Q: What does rev-vdW-DF2 give for the reaction Ni(CH2CHCH2)(Cp)* → Ni(Cp)* + CH2CHCH2* on Al/Ni-terminated NiAl(110) precovered with 12.8 Al per nm² (0.94 nm² cell) (remark: the barrier may be far too high, as the path may not begin at the reactant's lowest pose; the surface itself rearranges)?
A: The length of the breaking Ni-C bond in the transition state is 2.86 angstrom, the transition-state imaginary-mode wavenumber with immobile slab atoms, sign dropped is 116 cm-1 and the zero-point vibrational energy correction to the forward reaction barrier is 0.01 eV.

Q: What does rev-vdW-DF2 give for the elementary step Ni(CO)4* → Ni(CO)3* + CO* on NiSi(111) (Ni/Si termination) precovered with 3.5 CH3 per nm² (1.16 nm² cell) (remark: the layer rearranges into a higher form than its reference, and a lower one may exist)?
A: The length of the breaking Ni-C bond in the transition state is 3.01 angstrom, the transition-state imaginary-mode wavenumber with immobile slab atoms, sign dropped is 174 cm-1, the net Bader charge on the adsorbate in the activated complex is -0.98 e and the zero-point vibrational energy correction to the forward reaction barrier is -0.05 eV.